Calculated properties

| crystal | system | functional | remark | adsorbate-induced vacuum level shift relative to the adsorbate-free surface [eV] |
|---|---|---|---|---|
| Si(100)-(2×1), with one Cl on each dimer atom | intact adsorbed AlCl3, coverage 0.85 per nm² | r2SCAN on r2SCAN+rVV10 geometries | - | 0.72 |
| hydroxylated monoclinic HfO2(-111), with 2.3 terminal OH and 2.3 bridging OH per nm² | intact adsorbed AlMe2Cl, coverage 0.76 per nm² | r2SCAN on r2SCAN+rVV10 geometries | - | 0.27 |
| hydroxylated m-ZrO2(-111) at a bridging OH coverage of 4.5 nm⁻² | reacted NF3 (split into NO (with O from the slab, with no bond to the surface) and 3 × F (on Zr)), coverage 0.75 × 10¹⁴ cm⁻² | r2SCAN on r2SCAN+rVV10 geometries | other products may be lower | 0.00 |
| amorphous SiO2 with 4.1 OH groups/nm² | intact adsorbed MeSO3H, coverage 0.69 × 10¹⁴ cm⁻² | r2SCAN on r2SCAN+rVV10 geometries | one small patch, and a learned potential made the glass; the surface is metastable, as it has a lower form | 0.32 |
| clean α-Al2O3(0001) surface | intact adsorbed octafluorocyclobutane, coverage 0.73 × 10¹⁴ cm⁻² | r2SCAN on r2SCAN+rVV10 geometries | - | -0.41 |
| amorphous InGaZnO4 with 6.9 OH groups/nm² | adsorbed product of the step O-H* + O-SiHCl2* → (O)2SiHCl* + HCl (earlier: SiHCl3 binds at O-H and loses Cl as HCl), coverage 0.86 × 10¹⁴ cm⁻² | r2SCAN on r2SCAN+rVV10 geometries | one small patch, and a learned potential made the glass; the surface is metastable, as it has a lower form; the product may have lower forms | 0.12 |
| β-Si3N4(0001) with 6.0 Si-H and 6.0 NH per nm² | reacted atomic O (turned into OH (with H from the slab, on Si)), coverage 0.67 × 10¹⁴ cm⁻² | r2SCAN on r2SCAN+rVV10 geometries | other products may be lower | 0.21 |